Calculated properties

PBEsol run on hexagonal cobalt (P63/mmc, No. 194), ledge along [1-210] characteristic of vicinal planes tilted towards (10-10) from the (10-11) face, (20-21) vicinal slab, no reconstruction, step height 1 layer, terrace width 8.0 Å, short first interlayer spacing on the terrace, lowest-energy step-edge termination (PBEsol), minimum coordination number 8 at Co finished: lowering of the step energy by relaxation (per period) = 23 meV, number of missing neighbours per period (within 2.92 Å, beyond the terraces') = 0.56, step period = 2.45 Å, step height = 1.87 Å